Cu2B2SeS3 (C2)
functional: r2SCAN
hydrostatic piezoelectric strain constant: 0.2 pC/N
minimum principal strain per unit electric field along the polar axis: -0.5 pC/N
maximum shear piezoelectric coefficient: 2.4 pC/N
largest squared coupling factor of the thickness-shear mode: 0.3 %
piezoelectric sensing figure of merit of a clamped film: 2.6 GV/m